Calculated properties

Task: estimate the DFT (PBE) result for CaO₆SrTi₂ (P4/mmm, #123).
Answer: ΔHf -3.13 eV/atom